DFT results

We ran optPBE-vdW on the MnTa (110) surface [No. 221] (8.6 Å film) (remark: doubtful: it includes the strain energy of another functional's geometry) and found that its γ_surf is 3.02 J/m².